Benchmark for skutterudite IrSb3

Transverse speed of sound. Calculations give 2.66 km/s with LDA, 2.43 km/s with vdW-DF2, 2.63 km/s with AM05, 2.75 km/s with r²SCAN, 2.56 km/s with RPBE, 2.47 km/s with PET-OMat-S (machine-learned potential), 2.486 km/s with PET-OMAD-S (machine-learned potential), 2.69 km/s with LAK, 2.53 km/s with rVV10, 2.68 km/s with OFR2, 2.59 km/s with optB86b-vdW, 2.63 km/s with PBEsol, 2.68 km/s with MS2 and 2.58 km/s with PBE. Measurements give 2717 m/s, or 2.717 km/s (skutterudite, 298 K, ultrasonic).

Electron mass. Calculations give 0.16 m_e with r²SCAN. Experiment gives 1.51 m_e.